DFT results

Compound, Space group, Theory, Remark, Formation energy [eV per atom], measured
AgNCO, P21/m, SevenNet-l3i5+D3(BJ) (machine-learned potential), -, -0.26, "formation enthalpy -22.8 kcal/mol, or -0.247 eV/atom (cyanate, 298 K)"
MgScS2 (magnesium scandium sulfide), R-3m, PET-OMat-S (machine-learned potential), -, -1.58, -
Ca-Ir-Ga-Sn compound CaIrGaSn, Cmc21, HSE06, doubtful: it includes the strain energy of another functional's geometry, -0.65, -
Rb2AgTaS4 (rubidium silver tantalum sulfide), Fddd, HSE06, -, -1.17, -